First-principles data

Sr₂CaBi₂ [P3̄m1, No. 164] / r2SCAN + SOC (remark: The undoped crystal's own electrons and holes change the coefficient by 10 μV/K or more up to 10¹⁸ per cm³ at 600 K and up to 10¹⁹ at 900 K, and the second set's often at heavier doping and lower temperature too. Those values hang on the gap, and on giving electrons and holes the same relaxation time. r2SCAN usually makes a gap too narrow. HSE06 gives these bands a gap of 0.32 eV) / undoped conductivity over relaxation time (300 K) 0.00037 ×10¹⁸ per Ω m s / undoped conductivity over relaxation time (600 K) 0.053 ×10¹⁸ per Ω m s / undoped conductivity over relaxation time (900 K) 0.38 ×10¹⁸ per Ω m s
cadmium(II) oxide [F4̄3m, No. 216] / HSE06 + SOC / undoped conductivity over relaxation time (600 K) 0.00060 ×10¹⁸ per Ω m s / undoped conductivity over relaxation time (900 K) 0.026 ×10¹⁸ per Ω m s
niobium sesquioxide [C2/c, No. 15] / r2SCAN + SOC (remark: The undoped crystal's own electrons and holes change the coefficient by 10 μV/K or more up to 10²¹ per cm³ at 300 K, up to 10²¹ at 600 K and up to 10²¹ at 900 K, and the second set's often at heavier doping and lower temperature too. Those values, of which some even have their sign reversed, hang on the overlap, and on giving electrons and holes the same relaxation time. r2SCAN can close a real gap. HSE06 gives these bands no gap) / undoped conductivity over relaxation time (300 K) 75 ×10¹⁸ per Ω m s / undoped conductivity over relaxation time (600 K) 75 ×10¹⁸ per Ω m s / undoped conductivity over relaxation time (900 K) 76 ×10¹⁸ per Ω m s
ZrSe5 [Cmcm] / HSE06 + SOC / undoped conductivity over relaxation time (300 K) 0.18 ×10¹⁸ per Ω m s / undoped conductivity over relaxation time (600 K) 2.5 ×10¹⁸ per Ω m s / undoped conductivity over relaxation time (900 K) 6.9 ×10¹⁸ per Ω m s
Ag3AsO4 [R3c] / HSE06 + SOC / undoped conductivity over relaxation time (a, 900 K) 0.0021 ×10¹⁸ per Ω m s / undoped conductivity over relaxation time (c, 900 K) 0.0026 ×10¹⁸ per Ω m s
CaMg₂Sb₂ [P3̄m1, No. 164] / r2SCAN + SOC (remark: The undoped crystal's own electrons and holes change the coefficient by 10 μV/K or more up to 10¹⁸ per cm³ at 900 K, and the second set's often at heavier doping and lower temperature too. Those values hang on the gap, and on giving electrons and holes the same relaxation time. r2SCAN usually makes a gap too narrow. HSE06 gives these bands a gap of 1.14 eV) / undoped conductivity over relaxation time (a, 600 K) 0.00040 ×10¹⁸ per Ω m s / undoped conductivity over relaxation time (a, 900 K) 0.021 ×10¹⁸ per Ω m s / undoped conductivity over relaxation time (c, 600 K) 0.00033 ×10¹⁸ per Ω m s / undoped conductivity over relaxation time (c, 900 K) 0.014 ×10¹⁸ per Ω m s
ZrNiSi [Pnma] / HSE06 + SOC / undoped conductivity over relaxation time (300 K) 29 ×10¹⁸ per Ω m s / undoped conductivity over relaxation time (600 K) 32 ×10¹⁸ per Ω m s / undoped conductivity over relaxation time (900 K) 37 ×10¹⁸ per Ω m s
Bi4GeS7 [Cm] / r2SCAN + SOC (remark: The undoped crystal's own electrons and holes change the coefficient by 10 μV/K or more up to 10¹⁹ per cm³ at 600 K and up to 10²⁰ at 900 K, and the second set's often at heavier doping and lower temperature too. Those values, of which some even have their sign reversed, hang on the gap, and on giving electrons and holes the same relaxation time. r2SCAN usually makes a gap too narrow. HSE06 gives these bands a gap of 0.56 eV) / undoped conductivity over relaxation time (300 K) 0.0040 ×10¹⁸ per Ω m s / undoped conductivity over relaxation time (600 K) 0.27 ×10¹⁸ per Ω m s / undoped conductivity over relaxation time (900 K) 1.3 ×10¹⁸ per Ω m s